monoclinic zirconia (P21/c, monoclinic), interstitial Zr, spin magnetic moments of 1 and 0 μB in charge states +3 and +2, respectively | HISS (remark: such values missed their lab check) | vertical emission energy if radiative (electron capture at charge +3): 0.97 eV | vertical photoionization energy (electron release from charge +2): 2.59 eV
wurtzite aluminum nitride, Si substituting for Al paired with the Al vacancy, net spin moment: 2 μB for charge +2, 3 μB for charge +1, metastable defect configuration for charge +2 | hybrid DFT (HSE06) (remark: may be a broken-symmetry spin state; the spin is unsure; the pair isn't bound at some charges; such energies were too low in their lab check) | vertical emission energy if radiative (electron capture at charge +2): 4.74 eV | vertical photoionization energy (hole release from charge +2): 0.85 eV
beta-silicon nitride, Ge substituting for Si paired with P substituting for Si, spin magnetic moments of 0 and 1 μB in charge states +1 and 0, respectively | HISS (remark: one charge is never the lowest (negative U); such values missed their lab check) | vertical emission energy if radiative (electron capture at charge +1): 0.17 eV | vertical photoionization energy (electron release from charge 0): 3.07 eV | vertical emission energy if radiative (hole capture at charge 0): 3.56 eV | vertical photoionization energy (hole release from charge +1): 6.46 eV
InGaZnO4 (P2/m), Sn on Ga's site next to a vacancy of Ga, with its cations ordered, net spin 1 μB at charge +1 and 2 μB at charge 0, in a metastable form at charge +1 | DD-r²SCAN (remark: may be a broken-symmetry spin state; one charge is never the lowest (negative U); the spin is unsure; such values missed their lab check) | vertical emission energy if radiative (electron capture at charge +1): 1.57 eV | vertical photoionization energy (electron release from charge 0): 3.86 eV | vertical emission energy if radiative (hole capture at charge 0): 0.22 eV | vertical photoionization energy (hole release from charge +1): 2.52 eV
α-quartz SiO2 (P3221), S on O's site next to interstitial H, net spin 1 μB at charge 0 and 0 μB at charge -1, in a metastable form at charge 0 | DD-r²SCAN (remark: one charge is never the lowest (negative U); such values missed their lab check) | vertical emission energy if radiative (electron capture at charge 0): 3.38 eV | vertical photoionization energy (electron release from charge -1): 6.16 eV | vertical emission energy if radiative (hole capture at charge -1): 4.42 eV | vertical photoionization energy (hole release from charge 0): 7.21 eV
bixbyite indium oxide (Ia-3, cubic), C substituting for O paired with an interstitial H atom, spin magnetic moments of 1 and 0 μB in charge states +2 and +1, respectively | HISS (remark: it has rearranged away from the named sites; one charge is never the lowest (negative U); the host also self-traps holes; such values missed their lab check) | vertical emission energy if radiative (hole capture at charge +1): 1.55 eV
A-lanthanum oxide, Cu substituting for La, spin magnetic moments of 1 and 0 μB in charge states +1 and 0, respectively | HISS (remark: it has rearranged away from the named sites; the same atoms are lower as another defect; such values missed their lab check) | vertical emission energy if radiative (electron capture at charge +1): 3.42 eV | vertical photoionization energy (electron release from charge 0): 5.79 eV
monoclinic hafnium oxide, La substituting for Hf paired with an interstitial Cu atom, net spin moment: 0 μB for charge +2, 1 μB for charge +1, metastable defect configuration for charge +1 | DD-r²SCAN (remark: such values missed their lab check) | vertical emission energy if radiative (electron capture at charge +2): 4.14 eV | vertical photoionization energy (electron release from charge +1): 6.35 eV
wurtzite gallium nitride, Fe substituting for Ga paired with the Ga vacancy, spin magnetic moments of 3 and 2 μB in charge states +1 and 0, respectively | HISS (remark: the spin is unsure; may be a broken-symmetry spin state; such values missed their lab check) | vertical emission energy if radiative (electron capture at charge +1): 2.21 eV | vertical photoionization energy (electron release from charge 0): 3.50 eV | vertical emission energy if radiative (hole capture at charge 0): 0.55 eV | vertical photoionization energy (hole release from charge +1): 1.85 eV
β-gallium oxide, Hf substituting for Ga paired with the O vacancy, Ga site with 6 O neighbours at a mean 2.00 Å and O site with 3 Ga neighbours at a mean 1.87 Å, magnetic moment 1 μ_B at q = +2 and 0 μ_B at q = +1, metastable configuration at q = +2 | hybrid DFT (HSE06) (remark: one charge is never the lowest (negative U); the pair isn't bound at some charges; such energies were too low in their lab check) | vertical emission energy if radiative (electron capture at charge +2): 1.23 eV | vertical photoionization energy (electron release from charge +1): 3.98 eV
zinc-blende gallium arsenide (F-43m, cubic), F substituting for As, spin magnetic moments of 1 and 0 μB in charge states +1 and 0, respectively | DD-r²SCAN (remark: one charge is never the lowest (negative U); it has rearranged away from the named sites; such values missed their lab check) | vertical emission energy if radiative (electron capture at charge +1): 0.20 eV | vertical photoionization energy (hole release from charge +1): 1.15 eV
zinc-blende gallium phosphide, interstitial P, spin magnetic moments of 1 and 0 μB in charge states 0 and -1, respectively | HISS (remark: such values missed their lab check) | vertical emission energy if radiative (electron capture at charge 0): 0.70 eV | vertical photoionization energy (electron release from charge -1): 1.41 eV | vertical emission energy if radiative (hole capture at charge -1): 1.13 eV | vertical photoionization energy (hole release from charge 0): 1.85 eV
HZO (HfZrO4) (Pc, monoclinic), interstitial N atom, spin magnetic moments of 1 and 0 μB in charge states -2 and -3, respectively | DFT (r2SCAN) (remark: one charge is never the lowest (negative U); the same atoms are lower as another defect; such energies were too low in their lab check) | vertical emission energy if radiative (electron capture at charge -2): 0.86 eV | vertical photoionization energy (electron release from charge -3): 3.73 eV
rutile tin dioxide, Re substituting for Sn, spin magnetic moments of 0 and 1 μB in charge states +3 and +2, respectively | DFT (r2SCAN) (remark: one charge would lose its carrier to a band; such energies were too low in their lab check) | vertical emission energy if radiative (electron capture at charge +3): 1.17 eV | vertical photoionization energy (hole release from charge +3): 0.61 eV
alpha-alumina, interstitial Mo atom, spin magnetic moments of 2 and 3 μB in charge states +4 and +3, respectively | HISS (remark: the same atoms are lower as another defect; an unsure charge correction; such values missed their lab check) | vertical emission energy if radiative (electron capture at charge +4): 6.29 eV | vertical photoionization energy (electron release from charge +3): 8.73 eV | vertical emission energy if radiative (hole capture at charge +3): 0.72 eV | vertical photoionization energy (hole release from charge +4): 3.16 eV
3C-silicon carbide (F-43m, cubic), interstitial N atom, spin magnetic moments of 0 and 1 μB in charge states +1 and 0, respectively | DFT (r2SCAN) (remark: the spin is unsure; a lower electronic state was found; such energies were too low in their lab check) | vertical emission energy if radiative (electron capture at charge +1): 0.58 eV | vertical photoionization energy (electron release from charge 0): 1.38 eV | vertical emission energy if radiative (hole capture at charge 0): 0.34 eV | vertical photoionization energy (hole release from charge +1): 1.15 eV
B4 zinc oxide, F substituting for O paired with the Zn vacancy, spin magnetic moments of 1 and 0 μB in charge states 0 and -1, respectively | HISS (remark: such values missed their lab check) | vertical emission energy if radiative (electron capture at charge 0): 1.09 eV | vertical photoionization energy (electron release from charge -1): 3.10 eV | vertical emission energy if radiative (hole capture at charge -1): 0.37 eV | vertical photoionization energy (hole release from charge 0): 2.37 eV
C (Fd-3m), Al on C's site next to a vacancy of C, net spin 1 μB at charge -2 and 0 μB at charge -3 | DFT (r2SCAN) (remark: an unsure charge correction; such energies were too low in their lab check) | vertical emission energy if radiative (electron capture at charge -2): 1.03 eV | vertical photoionization energy (hole release from charge -2): 3.32 eV
anatase TiO2 (I41/amd), Cu on Ti's site, net spin 2 μB at charge -1 and 1 μB at charge -2 | HISS (remark: a lower electronic state was found; the host also self-traps holes; such values missed their lab check) | vertical emission energy if radiative (hole capture at charge -2): 0.70 eV | vertical photoionization energy (hole release from charge -1): 3.16 eV
cubic yttrium oxide, Fe substituting for Y, Y site, CN = 6 (O), d_avg = 2.28 Å, M = 3 μB (q = +2), 4 μB (q = +1) | DD-r²SCAN (remark: such values missed their lab check) | vertical emission energy if radiative (electron capture at charge +2): 4.62 eV
magnesium oxide (MgO) (Fm-3m, cubic), Mg vacancy, spin magnetic moments of 1 and 0 μB in charge states -1 and -2, respectively | hybrid DFT (HSE06) (remark: such energies were too low in their lab check) | vertical emission energy if radiative (electron capture at charge -1): 4.12 eV | vertical photoionization energy (hole release from charge -1): 2.42 eV
C-type scandium oxide, Sc vacancy, Sc site, CN = 6 (O), d_avg = 2.12 Å, M = 1 μB (q = -2), 0 μB (q = -3) | HISS (remark: one charge is never the lowest (negative U); such values missed their lab check) | vertical emission energy if radiative (electron capture at charge -2): 3.04 eV | vertical photoionization energy (electron release from charge -3): 5.97 eV | vertical emission energy if radiative (hole capture at charge -3): 0.68 eV | vertical photoionization energy (hole release from charge -2): 3.61 eV
diamond cubic silicon (Fd-3m, cubic), Pt on a lattice site paired with Sb on a lattice site, spin magnetic moments of 0 and 1 μB in charge states +1 and 0, respectively | hybrid DFT (HSE06) (remark: such energies were too low in their lab check) | vertical emission energy if radiative (electron capture at charge +1): 0.44 eV | vertical photoionization energy (electron release from charge 0): 0.72 eV | vertical emission energy if radiative (hole capture at charge 0): 0.42 eV | vertical photoionization energy (hole release from charge +1): 0.70 eV
zinc-blende cadmium telluride (F-43m, cubic), Ag substituting for Cd, spin magnetic moments of 1 and 0 μB in charge states 0 and -1, respectively | hybrid DFT (HSE06) (remark: such energies were too low in their lab check) | vertical emission energy if radiative (electron capture at charge 0): 1.28 eV | vertical photoionization energy (electron release from charge -1): 1.42 eV | vertical emission energy if radiative (hole capture at charge -1): 0.09 eV | vertical photoionization energy (hole release from charge 0): 0.24 eV